Calculated properties

Pd9Cu2Te (P4/mmm, No. 123) was studied in r2SCAN, where its plasma frequency equals 3.66 eV, its rms Fermi velocity equals 2.73 ×10⁵ m/s, its resistivity times mean free path equals 12.1 ×10⁻¹⁶ Ω m², its lowest plasma frequency equals 3.55 eV, its highest plasma frequency equals 3.71 eV and its resistivity times mean free path along best axis equals 12.0 ×10⁻¹⁶ Ω m². Y2Cu16Zn (R3m, No. 160) was studied in r2SCAN, where its plasma frequency equals 4.67 eV, its rms Fermi velocity equals 4.88 ×10⁵ m/s, its resistivity times mean free path equals 11.7 ×10⁻¹⁶ Ω m², its lowest plasma frequency equals 4.50 eV, its highest plasma frequency equals 5.00 eV and its resistivity times mean free path along best axis equals 10.6 ×10⁻¹⁶ Ω m². ScCuSi (Pnma, No. 62) was studied in r2SCAN, where its plasma frequency equals 2.07 eV, its rms Fermi velocity equals 2.92 ×10⁵ m/s, its resistivity times mean free path equals 35.4 ×10⁻¹⁶ Ω m², its lowest plasma frequency equals 1.52 eV, its highest plasma frequency equals 2.33 eV and its resistivity times mean free path along best axis equals 29.1 ×10⁻¹⁶ Ω m². Within r2SCAN, Fe2RuSi (Pmmm, No. 47) is found to have a plasma frequency of 3.68 eV, a rms Fermi velocity of 3.91 ×10⁵ m/s, a resistivity times mean free path of 15.6 ×10⁻¹⁶ Ω m², a lowest plasma frequency of 1.24 eV, a highest plasma frequency of 4.56 eV and a resistivity times mean free path along best axis of 10.7 ×10⁻¹⁶ Ω m². Within r2SCAN, Y2Pd2Sn (Cmmm, No. 65) is found to have a plasma frequency of 4.50 eV, a rms Fermi velocity of 6.30 ×10⁵ m/s, a resistivity times mean free path of 16.4 ×10⁻¹⁶ Ω m², a lowest plasma frequency of 3.18 eV, a highest plasma frequency of 5.26 eV and a resistivity times mean free path along best axis of 13.3 ×10⁻¹⁶ Ω m². Sc2H (Pna21, No. 33) was studied in r2SCAN, where its plasma frequency equals 2.41 eV, its rms Fermi velocity equals 2.51 ×10⁵ m/s, its resistivity times mean free path equals 22.5 ×10⁻¹⁶ Ω m², its lowest plasma frequency equals 2.05 eV, its highest plasma frequency equals 2.68 eV and its resistivity times mean free path along best axis equals 16.2 ×10⁻¹⁶ Ω m². ZrNb2Mo2 (Cmcm) was studied in r2SCAN, where its plasma frequency equals 6.07 eV, its rms Fermi velocity equals 4.93 ×10⁵ m/s, its resistivity times mean free path equals 7.16 ×10⁻¹⁶ Ω m², its lowest plasma frequency equals 5.16 eV, its highest plasma frequency equals 6.88 eV and its resistivity times mean free path along best axis equals 5.49 ×10⁻¹⁶ Ω m². SrMnAgP (P4/nmm, No. 129) was studied in r2SCAN, where its plasma frequency equals 1.72 eV, its rms Fermi velocity equals 2.56 ×10⁵ m/s, its resistivity times mean free path equals 50.9 ×10⁻¹⁶ Ω m², its lowest plasma frequency equals 1.28 eV, its highest plasma frequency equals 1.90 eV and its resistivity times mean free path along best axis equals 45.5 ×10⁻¹⁶ Ω m². Ca6Ag5Ge (Cmmm) was studied in r2SCAN, where its plasma frequency equals 3.84 eV, its rms Fermi velocity equals 5.12 ×10⁵ m/s, its resistivity times mean free path equals 18.8 ×10⁻¹⁶ Ω m², its lowest plasma frequency equals 3.79 eV, its highest plasma frequency equals 3.88 eV and its resistivity times mean free path along best axis equals 18.5 ×10⁻¹⁶ Ω m². Nb2CSe2 (R-3m, No. 166) was studied in r2SCAN+rVV10, where its plasma frequency equals 3.21 eV, its rms Fermi velocity equals 5.95 ×10⁵ m/s, its resistivity times mean free path equals 29.7 ×10⁻¹⁶ Ω m², its lowest plasma frequency equals 1.31 eV, its highest plasma frequency equals 3.82 eV and its resistivity times mean free path along best axis equals 21.0 ×10⁻¹⁶ Ω m². Within r2SCAN+rVV10, Ca2RhSb2 (C2/m, No. 12) is found to have a plasma frequency of 2.67 eV, a rms Fermi velocity of 3.91 ×10⁵ m/s, a resistivity times mean free path of 28.9 ×10⁻¹⁶ Ω m², a lowest plasma frequency of 2.20 eV, a highest plasma frequency of 3.31 eV and a resistivity times mean free path along best axis of 21.6 ×10⁻¹⁶ Ω m². Within r2SCAN, Cu5ZnP (P4/mmm) is found to have a plasma frequency of 6.57 eV, a rms Fermi velocity of 8.03 ×10⁵ m/s, a resistivity times mean free path of 9.45 ×10⁻¹⁶ Ω m², a lowest plasma frequency of 6.50 eV, a highest plasma frequency of 6.72 eV and a resistivity times mean free path along best axis of 9.42 ×10⁻¹⁶ Ω m². Within r2SCAN, VWRhIr (I-4m2) is found to have a plasma frequency of 6.82 eV, a rms Fermi velocity of 5.83 ×10⁵ m/s, a resistivity times mean free path of 6.76 ×10⁻¹⁶ Ω m², a lowest plasma frequency of 5.92 eV, a highest plasma frequency of 7.23 eV and a resistivity times mean free path along best axis of 5.79 ×10⁻¹⁶ Ω m². SrRh2Al3 (Cmcm, No. 63) was studied in r2SCAN, where its plasma frequency equals 3.43 eV, its rms Fermi velocity equals 4.87 ×10⁵ m/s, its resistivity times mean free path equals 21.6 ×10⁻¹⁶ Ω m², its lowest plasma frequency equals 3.08 eV, its highest plasma frequency equals 3.74 eV and its resistivity times mean free path along best axis equals 18.3 ×10⁻¹⁶ Ω m². Ba4CrTa3O12 (Im-3m, No. 229) was studied in r2SCAN+U, where its plasma frequency equals 2.56 eV, its rms Fermi velocity equals 4.28 ×10⁵ m/s, its resistivity times mean free path equals 34.0 ×10⁻¹⁶ Ω m² and its spin polarisation of current equals -100 %. La2ZnAl7 (P-4m2) was studied in r2SCAN, where its plasma frequency equals 4.36 eV, its rms Fermi velocity equals 5.74 ×10⁵ m/s, its resistivity times mean free path equals 16.2 ×10⁻¹⁶ Ω m², its lowest plasma frequency equals 4.30 eV, its highest plasma frequency equals 4.48 eV and its resistivity times mean free path along best axis equals 14.5 ×10⁻¹⁶ Ω m².